## CaSnO3 (space group Cmcm)
PET-MAD-S 1.6 (machine-learned potential) results
average κL at 300 K: 13.37 W/(m·K)
isotopically pure lattice thermal conductivity κ_pure at 300 K, averaged over x, y and z: 13.64 W/(m·K)
expt.: CaSnO3 (Pnma): thermal conductivity 0.0302 W/(cm K), or 3.02 W/(m K) (317.9 K, specimen density 5.08 g/cm3, 0.57% water absorption, second run)

## Al3GaSi2O10 (space group Pnn2)
r²SCAN results
min. optical phonon freq. at Γ (imag. as negative): 109.5 1/cm
orientationally averaged electronic relative permittivity εr,∞: 2.755
orientationally averaged refractive index in the long-wavelength limit: 1.660

## InNaAg₂I₄ (space group P2/m, monoclinic)
GGA-PBEsol results
θD from elastic constants: 126.7 K

## ZnFe₂MnN (space group P4/mmm, tetragonal), +2% biaxial strain in the (110) plane
r²SCAN results
remark: without LO-TO splitting
ω_max(Γ): 719 1/cm

## B₃NP₂ (space group Imm2, orthorhombic), -3% uniaxial strain along [010]
GFN1-xTB (tight binding) results
elastic strain energy: 13.43 meV atom⁻¹
σ (uniaxial, tension positive): -15.11 GPa

## NiCu₃ (space group R-3m, rhombohedral)
vdW-DF-C09 results
N(E) within ~0.2 eV of EF: 0.511 states/eV per atom
Fermi-surface average of vF: 5.446 10⁵ m/s

## TaRu2In (space group P4/mmm)
GGA-PBEsol results
calculated band gap: 0.0 eV

## Ca₅B₃O₉F (space group Cm, monoclinic), -1.5% uniaxial strain along [010]
HSE results
calculated smallest direct gap: 6.062 eV

## CaK₂H₃F (space group Immm, orthorhombic), -0.5% biaxial strain in the (001) plane
PBEsol+D4 results
min. optical phonon freq. at Γ (imag. as negative): 69.35 1/cm

## V2CGe (space group R-3m)
HSE results
calculated band gap: 0.0 eV
expt.: V2CGe (MAX phase, P63/mmc): band gap 0 eV (a metal, no gap)

## Mo₂InTlO₈ (space group P-3m1, trigonal)
SevenNet-0 (machine-learned potential) results
average volume per atom: 20 Å³ per atom

## Nb₂Ti (space group Cmcm, orthorhombic)
BLYP results
average volume per atom: 18 Å³ per atom